Computed values

Crystal & Space group & System & Method & Remark & Result & measured \\
\hline
FeSbSe & P21/c & +2.4% biaxial strain in the (001) plane, other dimensions held & r2SCAN meta-GGA & doubtful & electron band mass 1.96 m_0 & - \\
Br$_2$Zn & - & two-dimensional structure & vdW-DF-C09 & - & mean in-plane stiffness (2D Young's modulus) 41.41 N/m & - \\
orthorhombic Li$_3$NbS$_2$Se$_2$ & Cmm2 & +1.6% (100) biaxial strain, out-of-plane dimension fixed & r2SCAN meta-GGA & doubtful & hole conductivity effective mass (directional harmonic mean) 1.944 m_0 & - \\
tetragonal Cu$_9$Pd$_2$Pt & P4/mmm & - & DFT (PBEsol) & - & heat of formation -0.11 eV/atom & - \\
VPd3 & Pm-3m & +0.5% biaxial strain in the (001) plane & MEAM (force field) & - & total energy per atom referenced to zero strain 0.403 meV atom⁻¹; mean in-plane stress (negative in compression) 0.880 GPa & - \\
trigonal Mo$_5$W & P$\bar{3}$m1 & - & LDA (VWN) & - & average DOS within approximately ±0.2 eV of the Fermi level 0.645 states/eV per atom & - \\
trigonal Fe$_2$Sn & P$\bar{3}$m1 & ferromagnetically ordered & MS0 & doubtful: it includes the strain energy of another functional's geometry & heat of formation 0.07 eV/atom & - \\
trigonal Mg6SSeTe4 & No. 156 & - & HSE06 hybrid DFT & - & calculated lowest direct bandgap 2.668 eV & - \\
tetragonal BaHMgSb & P4/nmm & - & PBEsol+D3 & doubtful & electron band mass 0.29 m_0 & - \\
monoclinic Co$_2$Cu$_8$Pt & C2/m & - & DFT (PBEsol) & - & calculated electronic band gap 0.00 eV & - \\
Ni3Al & I4/mmm & - & r2SCAN meta-GGA & - & heat of formation -0.39 eV/atom & Ni3Al (α', Pm-3m): formation enthalpy = -150.8 kJ/mol \\
tetragonal Al$_2$CoCu$_4$ & I4mm & - & DFT (PBEsol) & - & net magnetization 0.22 μB/atom & - \\
tetragonal Ru$_4$Sn$_6$Y & I$\bar{4}$2m & - & r2SCAN meta-GGA & - & cell length a 6.872 angstrom; c-axis lattice parameter 9.812 angstrom; ρ 8.639 g/cc; average nearest-neighbor distance 2.656 angstrom & a = 6.84, c = 9.786 Å \\
rhombohedral BiSbTi$_2$ & R$\bar{3}$m & - & SOGGA & - & heat of formation -0.20 eV/atom & - \\
hexagonal BeRbSb & P6$_3$/mmc & - & HSE06 hybrid DFT & - & V/N 29.8 Å³ per atom & - \\
Ag2ZnI4 & Aem2 & - & GFN1-xTB (tight binding) & - & V/N 35.8 Å³ per atom & - \\
triclinic C$_7$H$_5$NO$_5$ & P$\bar{1}$ & (001) biaxial strain, ε = -0.75% & N12 & - & hole conductivity effective mass (directional harmonic mean) 3.065 m_0 & - \\
trigonal ordered Hg$_{0.25}$Zn$_{0.75}$S & P3m1 & (0001) biaxial strain, ε = +2% & r2SCAN meta-GGA & - & V/N 21.6 Å³ per atom & - \\
ScGeTe4 & Cmc21 & - & rev-vdW-DF2 & - & average DOS within approximately ±0.4 eV of the Fermi level 0.445 states/eV per atom & - \\
tetragonal HfLa$_2$Pb$_3$Rh$_4$ & P$\bar{4}$m2 & - & r2SCAN meta-GGA & - & average DOS within approximately ±0.2 eV of the Fermi level 0.625 states/eV per atom & - \\
Pd4InSn2Sb & I4/mmm & on the lattice of Au4InSn2Sb & r2SCAN+rVV10 & doubtful & average DOS within approximately ±0.2 eV of the Fermi level 0.588 states/eV per atom & - \\
trigonal MnRh$_3$Sc$_2$ & P$\bar{3}$m1 & - & RPA@PBEsol & doubtful: it includes the strain energy of another functional's geometry & heat of formation -0.85 eV/atom & - \\
tetragonal Al$_2$BaMn$_2$ & I4/mmm & - & DFT (PBEsol) & - & ρ 4.654 g/cc; average nearest-neighbor distance 2.741 angstrom; cell length a 4.301 angstrom; c-axis lattice parameter 11.62 angstrom; average of the 5 shortest interatomic distances from the Al site 2.656 angstrom & - \\
trigonal MoSe$_2$Te$_2$Zr & P$\bar{3}$m1 & - & rev-vdW-DF2 & - & V/N 24.2 Å³ per atom & - \\